DFT results

Formula; Symmetry; Method; Result
Sr4Pd3Si; Pmm2; r2SCAN meta-GGA; "imaginary part of the dielectric constant due to interband transitions at 0.5 eV 30; imaginary part of the dielectric constant due to interband transitions at 0.75 eV 24; imaginary part of the dielectric constant due to interband transitions at 1 eV 22; imaginary part of the dielectric constant due to interband transitions at 1.25 eV 16; imaginary part of the dielectric constant due to interband transitions at 1.5 eV 14; imaginary part of the dielectric constant due to interband transitions at 2 eV 12"
Ag2SiF8; C2/m; r2SCAN meta-GGA; "C11 125 GPa; C12 13.2 GPa; C13 19.5 GPa; C22 122 GPa; C23 47.1 GPa; C33 82.8 GPa"
Tl3OCl; P63/mmc; r2SCAN+rVV10; "hole effective mass in the ab plane 0.39 m_0; hole effective mass along the c axis 1.1 m_0"
β-AuSe; -; HSE06 with spin–orbit coupling; electron band mass 0.21 m_0